ScZrP2 (P4/mmm) was studied in hybrid DFT (HSE06), where its calculated VBM–CBM gap equals 0.0 eV.
Within DFT-LDA, ordered AgCl0.5I0.5 (P3m1, trigonal) (uniaxial [11-20] strain of +1.5%, laterally clamped) (remark: doubtful: this method may have relaxed the cell to another structure than the given one) is found to have a total energy per atom referenced to zero strain of -1.468 meV per atom and a σ_uniaxial (tensile > 0) of 1.271 GPa.
Pb2CdI6 (P-31m) was studied in DFT-LDA, where its CBM effective mass equals 0.46 m0.
Within PET-OMat-S (machine-learned potential), Hf4Si5Ge3 (Cm) is found to have a lowest zone-center optical phonon frequency (negative if imaginary) of 88.41 cm^-1.
SeTe (C2/m) (-2% biaxial strain in the (001) plane) was studied in r2SCAN+D3(BJ), where its distance from tellurium to the furthest atom in its first coordination sphere equals 2.921 Å and its strain along the (001) plane normal equals 2.357 %.
Al1 Mn3 V2 (Cmmm, orthorhombic) was studied in rVV10 (remark: doubtful), where its magnetic moment equals 0.3 Bohr magnetons per atom.
CdHg4Se3STe (C2221) (-1% biaxial strain in the (010) plane) was studied in hybrid DFT (HSE06), where its mean atomic volume equals 30 Å3/atom.
Hf3ZrO8 (I-42m) (+2% biaxial strain in the (001) plane) was studied in DFT (PBEsol) (remark: doubtful: two programs disagree under PBEsol), where its lowest zone-center optical phonon frequency (negative if imaginary) equals -27.23 cm^-1.
F1 H4 In1 Na2 O4 (P4/nmm, tetragonal) was studied in evGW0@PBEsol, where its calculated Eg^dir equals 6.604 eV.
Within hybrid DFT (HSE06), Pb1 Sn1 W6 (Pm-3, cubic) (remark: doubtful: it includes the strain energy of another functional's geometry) is found to have a formation enthalpy of 0.6 eV atom⁻¹.
As2 Ce1 K3 S8 (P21/c, monoclinic) was studied in hybrid DFT (HSE06), where its maximum local spin moment equals 0.971 μB.
La4 N4 Ni1 Pd1 (Cmmm, orthorhombic) (+1.2% equibiaxial strain in (001)) was studied in hybrid DFT (HSE06) (remark: doubtful: the average over energy may be far from the value at the Fermi level itself, and can even change the other way), where its mean density of states in a window of roughly ±0.2 eV centred on EF equals 0.036 states/eV per atom.
Within optPBE-vdW, Cd4 S1 Se1 Te2 (Aem2, orthorhombic) is found to have a mean atomic volume of 32 Å3/atom.
Within DFT (r2SCAN), Mg1 Pt1 Rh6 (C2/m, monoclinic) (under an applied pressure of 5 GPa) is found to have a length of lattice vector a of 8.494 Å, a unit-cell parameter b of 3.829 Å, a c-axis length of 7.658 Å, a ρ of 12.52 g/cm3, an average nearest-neighbor distance ⟨dNN⟩ of 2.672 Å and a minimum first-shell distance around Rh of 2.656 Å.
Within DFT (r2SCAN), Al1 Ni2 V1 (P4/mmm, tetragonal) (-2% equibiaxial strain in (001)) is found to have a mean density of states in a window of roughly ±0.2 eV centred on EF of 0.889 states/eV per atom, a mean magnitude of the group velocity on the Fermi surface of 3.198 10⁵ m/s, a total energy per atom referenced to zero strain of 4.620 meV per atom and a ⟨σ∥⟩ (tension positive) of -3.756 GPa.
Within DFT (r2SCAN), Ba1 La1 N5 Ti2 (P4/mmm, tetragonal) (uniaxial [001] strain of +1.5%, laterally clamped) is found to have a reflectance at 589 nm of 21.54 %, a n at 589 nm of 2.555, a 589 nm extinction coefficient of 0.623, a n at 193 nm of 1.954 and a 193 nm extinction coefficient of 1.266.